| Compound | Space group | Case | Theory | Remark | Calculated energy gap [eV] |
|---|---|---|---|---|---|
| GdMgAsO | #129 | - | DFT (PBEsol) | - | 1.01 |
| IrNiSi4 | #166 | uniaxial [0001] strain of -0.8% | WC | - | 0.00 |
| Pb3Mg2Se5 | R-3m | - | HSE06 hybrid DFT | - | 0.73 |
| In3P2As | #115 | ordered P-4m2 structure with 22% unlike-atom pairs | B1WC | - | 0.97 |
| Ru2PtAl3 | #123 | under 20 GPa pressure | r2SCAN meta-GGA | - | 0.00 |
| VIrRhCo | #47 | under 2 GPa pressure | HSE06 hybrid DFT | - | 0.00 |
| In4AlAs2Sb3 | Imm2 | - | HSE06 hybrid DFT | - | 0.47 |
| Ba2MgBi2 | #36 | - | HSE06 hybrid DFT | - | 0.92 |
| LuTaSe4 | #13 | +3.6% [001]/[010] shear strain | r2SCAN meta-GGA | - | 0.79 |
| V2CrRuN4 | #156 | - | r2SCAN-L | - | 0.00 |
| CdZn4O5 | Immm | +4.5% uniaxial strain along [010] | DFT (PBEsol) | doubtful: the gap is so narrow that the bands may be crossed or inverted | 0.12 |
| Be2SnGePAs3 | #1 | - | HSE06 hybrid DFT | - | 1.35 |
| Co3GeO4 | #121 | - | HSE06 hybrid DFT | - | 0.00 |
| RuPd2Si4 | #166 | fixed RuNi2Si4 cell | DFT-LDA | - | 0.00 |
| VCrB2 | #38 | ε_biax = +2.25% in the (001) plane | SCAN+rVV10 | - | 0.00 |
| InGaAl4Sb4P2 | #8 | - | revM11 | - | 5.54 |